Computed values

Ba₃Ce₂ZrAs₆ (C2/m, No. 12)
functional: r2SCAN+rVV10
density of states effective mass for electrons: 1.8 m_e
300 K effective density of conduction-band states N_C: 6.1e+19 cm^-3
CB1–CB2 separation: 0.04 eV
hole effective mass: 0.92 m_e
density-of-states mass m_d* for holes: 1.6 m_e
effective density of states in the valence band at 300 K: 5.1e+19 cm^-3

YSb3O9 (P21/m)
functional: r2SCAN
density of states effective mass for electrons: 0.41 m_e
300 K effective density of conduction-band states N_C: 6.6e+18 cm^-3
CB1–CB2 separation: 1.58 eV
hole effective mass: 14 m_e
density-of-states mass m_d* for holes: 24 m_e
effective density of states in the valence band at 300 K: 3e+21 cm^-3

Fe₂OF₃ (Pmn2₁, No. 31)
functional: r2SCAN+U
density of states effective mass for electrons: 12 m_e
300 K effective density of conduction-band states N_C: 1.1e+21 cm^-3
energy separation to the next conduction band of the same spin: 0.01 eV
hole effective mass: 41 m_e
density-of-states mass m_d* for holes: 20 m_e
effective density of states in the valence band at 300 K: 2.3e+21 cm^-3

C₃₀H₄₄N₂O₄ (P-1, No. 2)
functional: r2SCAN+rVV10
density of states effective mass for electrons: 9.9 m_e
300 K effective density of conduction-band states N_C: 7.9e+20 cm^-3
CB1–CB2 separation: 1.15 eV
hole effective mass: 1.8 m_e
density-of-states mass m_d* for holes: 4.2 m_e
effective density of states in the valence band at 300 K: 2.1e+20 cm^-3

Na₃SnSiO₄(BO₃) (P2₁/m, No. 11)
functional: r2SCAN
density of states effective mass for electrons: 0.50 m_e
300 K effective density of conduction-band states N_C: 8.9e+18 cm^-3
CB1–CB2 separation: 1.32 eV
hole effective mass: 23 m_e
density-of-states mass m_d* for holes: 13 m_e
effective density of states in the valence band at 300 K: 1.2e+21 cm^-3

SrRu₂O₆ (P6₃/mcm, No. 193)
functional: r2SCAN
density of states effective mass for electrons: 5.8 m_e
300 K effective density of conduction-band states N_C: 3.5e+20 cm^-3
energy separation to the next conduction band of the same spin: 0.13 eV
hole effective mass: 1.8 m_e
density-of-states mass m_d* for holes: 4.8 m_e
effective density of states in the valence band at 300 K: 2.6e+20 cm^-3

Rb3ScO3 (C2/m)
functional: r2SCAN
density of states effective mass for electrons: 0.51 m_e
300 K effective density of conduction-band states N_C: 9e+18 cm^-3
CB1–CB2 separation: 1.66 eV
hole effective mass: 9.8 m_e
density-of-states mass m_d* for holes: 6.9 m_e
effective density of states in the valence band at 300 K: 4.5e+20 cm^-3

KNa₂TlCl₆ (R3, No. 146)
functional: r2SCAN+rVV10
density of states effective mass for electrons: 1.4 m_e
300 K effective density of conduction-band states N_C: 4e+19 cm^-3
CB1–CB2 separation: 3.92 eV
hole effective mass: 22 m_e
density-of-states mass m_d* for holes: 31 m_e
effective density of states in the valence band at 300 K: 4.3e+21 cm^-3

Rb₂IrTe₃O₁₂ (C2/m, No. 12)
functional: r2SCAN
density of states effective mass for electrons: 1.6 m_e
300 K effective density of conduction-band states N_C: 4.8e+19 cm^-3
energy separation to the next conduction band of the same spin: 1.21 eV
energy distance to the bottom of the conduction band of opposite spin: 0.85 eV
hole effective mass: 2.2 m_e
density-of-states mass m_d* for holes: 1.8 m_e

BaIn2As2O7 (R32)
functional: r2SCAN
density of states effective mass for electrons: 1.3 m_e
300 K effective density of conduction-band states N_C: 3.5e+19 cm^-3
CB1–CB2 separation: 0.95 eV
hole effective mass: 5.3 m_e
density-of-states mass m_d* for holes: 13 m_e
effective density of states in the valence band at 300 K: 1.2e+21 cm^-3

Ba₃In₂O₅F₂ (I4/mmm, No. 139)
functional: r2SCAN
density of states effective mass for electrons: 0.41 m_e
300 K effective density of conduction-band states N_C: 6.6e+18 cm^-3
CB1–CB2 separation: 1.16 eV
hole effective mass: 0.83 m_e
density-of-states mass m_d* for holes: 2.5 m_e
effective density of states in the valence band at 300 K: 1e+20 cm^-3

C₁₄H₁₀ClNO₂ (Cc, No. 9)
functional: r2SCAN+rVV10
density of states effective mass for electrons: 11 m_e
300 K effective density of conduction-band states N_C: 9.6e+20 cm^-3
CB1–CB2 separation: 0.00 eV
hole effective mass: 28 m_e
density-of-states mass m_d* for holes: 16 m_e
effective density of states in the valence band at 300 K: 1.6e+21 cm^-3

(H₃O)(HF)₃F (P-1, No. 2)
functional: r2SCAN+rVV10
density of states effective mass for electrons: 0.58 m_e
300 K effective density of conduction-band states N_C: 1.1e+19 cm^-3
CB1–CB2 separation: 3.99 eV
hole effective mass: 9.4 m_e
density-of-states mass m_d* for holes: 13 m_e
effective density of states in the valence band at 300 K: 1.2e+21 cm^-3

C10H15AuClOP (P-1)
functional: r2SCAN+rVV10
density of states effective mass for electrons: 9.5 m_e
300 K effective density of conduction-band states N_C: 7.4e+20 cm^-3
CB1–CB2 separation: 0.00 eV
hole effective mass: 3.5 m_e
density-of-states mass m_d* for holes: 7.1 m_e
effective density of states in the valence band at 300 K: 4.8e+20 cm^-3

CsYBe₂Br₈ (R-3, No. 148)
functional: r2SCAN+rVV10
density of states effective mass for electrons: 8.3 m_e
300 K effective density of conduction-band states N_C: 6e+20 cm^-3
CB1–CB2 separation: 0.01 eV
hole effective mass: 6.2 m_e
density-of-states mass m_d* for holes: 9.9 m_e
effective density of states in the valence band at 300 K: 7.8e+20 cm^-3

Ba3SiAs4 (Pnma)
functional: r2SCAN+rVV10
density of states effective mass for electrons: 3.1 m_e
300 K effective density of conduction-band states N_C: 1.3e+20 cm^-3
CB1–CB2 separation: 0.00 eV
hole effective mass: 1.6 m_e
density-of-states mass m_d* for holes: 3.6 m_e
effective density of states in the valence band at 300 K: 1.7e+20 cm^-3

C₁₆H₁₄BrCuN₂O (P-1, No. 2)
functional: r2SCAN+rVV10
density of states effective mass for electrons: 4.9 m_e
300 K effective density of conduction-band states N_C: 2.7e+20 cm^-3
CB1–CB2 separation: 0.07 eV
density-of-states mass m_d* for holes: 18 m_e
effective density of states in the valence band at 300 K: 1.9e+21 cm^-3
energy separation between the two highest valence bands: 0.48 eV

La₃Ga₂CrO₉ (P-3m1, No. 164)
functional: r2SCAN+U
density of states effective mass for electrons: 1.0 m_e
300 K effective density of conduction-band states N_C: 2.5e+19 cm^-3
energy separation to the next conduction band of the same spin: 0.00 eV
hole effective mass: 4.4 m_e
density-of-states mass m_d* for holes: 5.5 m_e
effective density of states in the valence band at 300 K: 3.3e+20 cm^-3

Cs₂ZnFe(CN)₆ (Fm-3m, No. 225)
functional: r2SCAN
density of states effective mass for electrons: 7.1 m_e
300 K effective density of conduction-band states N_C: 4.7e+20 cm^-3
CB1–CB2 separation: 0.00 eV
hole effective mass: 3.3 m_e
density-of-states mass m_d* for holes: 13 m_e
effective density of states in the valence band at 300 K: 1.2e+21 cm^-3

C₁₀H₄O₉Sr₂ (C2/c, No. 15)
functional: r2SCAN+rVV10
density of states effective mass for electrons: 6.8 m_e
300 K effective density of conduction-band states N_C: 4.4e+20 cm^-3
CB1–CB2 separation: 0.39 eV
hole effective mass: 9.7 m_e
density-of-states mass m_d* for holes: 10 m_e
effective density of states in the valence band at 300 K: 8.2e+20 cm^-3

KTmCl₄ (C2/c, No. 15)
functional: r2SCAN+rVV10
density of states effective mass for electrons: 5.8 m_e
300 K effective density of conduction-band states N_C: 3.5e+20 cm^-3
CB1–CB2 separation: 0.00 eV
hole effective mass: 3.1 m_e
density-of-states mass m_d* for holes: 11 m_e
effective density of states in the valence band at 300 K: 8.9e+20 cm^-3

C₈H₅F (P2₁/c, No. 14)
functional: r2SCAN+rVV10
density of states effective mass for electrons: 4.4 m_e
300 K effective density of conduction-band states N_C: 2.3e+20 cm^-3
CB1–CB2 separation: 0.00 eV
hole effective mass: 5.7 m_e
density-of-states mass m_d* for holes: 4.8 m_e
effective density of states in the valence band at 300 K: 2.6e+20 cm^-3

C18H20N2Se2 (P-1)
functional: r2SCAN+rVV10
density of states effective mass for electrons: 3.9 m_e
300 K effective density of conduction-band states N_C: 1.9e+20 cm^-3
CB1–CB2 separation: 0.09 eV
hole effective mass: 1.5 m_e
density-of-states mass m_d* for holes: 2.0 m_e
effective density of states in the valence band at 300 K: 6.9e+19 cm^-3

Ag₂GeF₆ (P2₁/c, No. 14)
functional: r2SCAN
density of states effective mass for electrons: 0.49 m_e
300 K effective density of conduction-band states N_C: 8.7e+18 cm^-3
CB1–CB2 separation: 2.59 eV
hole effective mass: 11 m_e
density-of-states mass m_d* for holes: 15 m_e
effective density of states in the valence band at 300 K: 1.4e+21 cm^-3